{"compound": "Si dangling bond (three C back bonds) near the interface of SiO2 with the polar faces of 4H-SiC", "system": "at a depth of 0.8 Å in 4H-SiC, measured from interface 1 between its Si face (0001) and SiO2", "method": "r2SCAN meta-GGA", "remark": "one site in one model; shallow levels aren't counted", "equilibrium defect charge at EF − EV = 0, referenced to the 4H-SiC valence band [e]": 1, "equilibrium charge state at EF = EC in 4H-SiC [e]": 0.00}